RuH(PF3)2 on Al-terminated RuAl(100) / rev-vdW-DF2 (remark: this method missed its lab check) / ΔE_f [Ru(s), HF(g), PH3(g), H2(g) reference] -6.00 eV
cyclic CH2CH2CH2CHCHCH adsorbed on the W(110) surface / r2SCAN+rVV10//rev-vdW-DF2 (remark: the same calculation in rev-vdW-DF2 missed its lab check) / reaction energy of formation from gaseous CH4 and gaseous H2 3.95 eV
Mo(NH2)(HF) on β-Mo2N(001) with both Mo and N atoms in the terminating layer / rev-vdW-DF2 (remark: this method missed its lab check; some starts fell apart, so it may be short-lived) / ΔE_f [Mo(s), HF(g), NH3(g), H2(g) reference] -0.05 eV
Al(CH2CHCH2) adsorbed on Al/Ni-terminated NiAl(110) / RPBE//rev-vdW-DF2 (remark: the same calculation in rev-vdW-DF2 missed its lab check) / reaction energy of formation from solid aluminum, gaseous CH4 and gaseous H2 3.09 eV
oxygen vacancy near the a-HfO2/a-InGa3Zn2O8 interface, 5.8 Å into the amorphous HfO2 from interface 1, at a site bonded to 4 Hf, Fermi level at the VBM of amorphous InGa3Zn2O8, against O2 molecules / HSE06 (remark: one site in one model; not converged with the cell's size; a lower structure may be missing; not checked against measurements) / E_f (q = +2) -3.28 eV
SiBr(ads) on TiSi2(111) (C54 phase, Si termination) with a precoverage of 17.6 Si/nm², 1.36 nm² cell / optB88-vdW//rev-vdW-DF2 (remark: the same calculation in rev-vdW-DF2 missed its lab check on clean surfaces; the surface itself rearranges; the layer rearranges into a lower form than its reference; the layer has a lower arrangement that the search missed; the search may have missed a lower arrangement of the layer) / formation energy relative to SiH4(g), HBr(g) and H2(g) -2.02 eV / change in adsorption energy relative to the clean surface (positive = weaker binding) -1.06 eV
SiCl2I on Si-terminated NiSi2(111) / optB88-vdW//rev-vdW-DF2 (remark: the same calculation in rev-vdW-DF2 missed its lab check) / ΔE_form (ref. HCl(g), SiH4(g), HI(g), H2(g)) -3.47 eV
Ru(CO) adsorbed on the Ru(0001) surface precovered with 11.8 × 10^14 O atoms/cm², 1.02 nm² cell / RPBE//rev-vdW-DF2 (remark: the same calculation in rev-vdW-DF2 missed its lab check on clean surfaces) / ΔE_f [Ru(s), CH4(g), H2O(g), H2(g) reference] 3.08 eV / change in adsorption energy relative to the clean surface (positive = weaker binding) 0.56 eV
CH2NH2 on the mixed cobalt/silicon-terminated CoSi (100) surface / RPBE//rev-vdW-DF2 (remark: the same calculation in rev-vdW-DF2 missed its lab check) / formation energy relative to CH4(g), NH3(g) and H2(g) 1.00 eV
adsorbed Mo(OH) on the Mo–Si-terminated t-MoSi2(110) surface (t = tetragonal) / r2SCAN+rVV10//rev-vdW-DF2 (remark: the same calculation in rev-vdW-DF2 missed its lab check) / reaction energy of formation from solid molybdenum, gaseous H2O and gaseous H2 0.46 eV
CH3CHCH* on Si-terminated t-WSi2(112) / rev-vdW-DF2 (remark: this method missed its lab check) / reaction energy of formation from gaseous CH4 and gaseous H2 2.10 eV
interstitial H near the interface of nitrided SiO2 on 4H-SiC(11-20), 1.5 Å into the amorphous SiO2 from interface 2, bonded to 1 N at charge +1, bonded to 1 Si at charge -1, Fermi level at the VBM of 4H-SiC, against H2 molecules / HISS (remark: one site in one model; its depth differs with its charge; not checked against measurements) / E_f (q = +1) -1.76 eV
Ta(HN(CH3)2)(NH2) adsorbed on N-terminated ε-TaN(10-11) / rev-vdW-DF2 (remark: this method missed its lab check) / ΔE_f [Ta(s), CH4(g), NH3(g), H2(g) reference] -0.35 eV
Sc(MeCp)2 adsorbed on Al/Sc-terminated Al3Sc(111) / r2SCAN+rVV10//rev-vdW-DF2 (remark: the same calculation in rev-vdW-DF2 missed its lab check) / reaction energy of formation from solid scandium, gaseous CH4 and gaseous H2 10.32 eV
amorphous InGaZnO4 containing an Cl_i defect, at a site where it rests at charge -1 as a chloride ion, with Cl bonded to In at 2.64 Å, Zn at 2.64 Å, Fermi level at the conduction band minimum, against ½Cl2 / HSE06 (relaxed in HSE06) (remark: a learned potential made the glass; not checked against measurements; one site in one model) / E_f (q = -1) -1.53 eV
CH3N(C)CH2CH2N(CH2)CH3 on the mixed aluminum/cobalt-terminated CoAl (110) surface / r2SCAN+rVV10//rev-vdW-DF2 (remark: the same calculation in rev-vdW-DF2 missed its lab check; the slab's lower magnetic state isn't used) / formation energy relative to CH4(g), NH3(g) and H2(g) 5.40 eV
molecule of O2 occupying an interstice in an amorphous oxide of In and Zn in the atomic ratio 1:1, mean over sites beside voids, Fermi level at the conduction band minimum, against O2 gas / DD-PBE0 (remark: a learned potential made the glass; not checked against measurements, and a related check on crystals missed; without dispersion) / E_f (q = 0) 1.60 eV / E_f (q = -1) 0.66 eV / E_f (q = -2) 0.08 eV
self-trapped holes (a peroxide at charge +2) in amorphous In-Ga-Zn oxide (In:Ga:Zn = 1:3:6), on atoms within a few Å of an O site at the top of the valence band, originally bonded to Zn at 1.96 Å, Zn at 1.96 Å, Zn at 2.02 Å, Zn at 2.04 Å, Fermi level at the conduction band minimum, against the perfect film / DD-PBE0 (remark: a learned potential made the glass; not checked against measurements, and a related check on crystals missed; one site in one model) / E_f (q = +2) 4.34 eV
Hf(CH3)2 adsorbed on Hf/N-terminated HfN(100) / r2SCAN+rVV10//rev-vdW-DF2 (remark: the same calculation in rev-vdW-DF2 missed its lab check) / reaction energy of formation from solid hafnium, gaseous CH4 and gaseous H2 0.41 eV
CoCp adsorbed on Co(0001) / optB88-vdW//rev-vdW-DF2 (remark: the same calculation in rev-vdW-DF2 missed its lab check) / reaction energy of formation from solid cobalt, gaseous CH4 and gaseous H2 5.10 eV
fluorine substituting for oxygen in amorphous indium zinc oxide with In:Zn = 2:1, mean over sites, Fermi level at the conduction band minimum, against ½F2 and ½O2 / HSE06 (relaxed in HSE06) (remark: a learned potential made the glass; not checked against measurements; only 8 of 16 sites gave a value; the sites that gave a value needn't be typical; some sites trap no further electrons; some of its traps are shallow in r2SCAN, and may ionise in a larger cell) / E_f (q = -1) 0.62 eV
Si-terminated TiSi(210) slab with SiBrN(CH3)2 adsorbed (bulk axes b < c < a) / RPBE//rev-vdW-DF2 (remark: the same calculation in rev-vdW-DF2 missed its lab check) / E_form relative to CH4, NH3, SiH4, HBr and H2 gases 1.08 eV
F on O's site in amorphous Ga2O3, mean over sites, Fermi level at the conduction band minimum, against ½F2 and ½O2 / HSE06 (remark: a learned potential made the glass; not checked against measurements) / E_f (q = +1) 0.44 eV / E_f (q = -1) 0.38 eV
SiN(CH3)2 adsorbed on Si-terminated PtSi(011) (axes b < a < c) / optB88-vdW//rev-vdW-DF2 (remark: the same calculation in rev-vdW-DF2 missed its lab check) / ΔE_form (ref. CH4(g), NH3(g), SiH4(g), H2(g)) 0.60 eV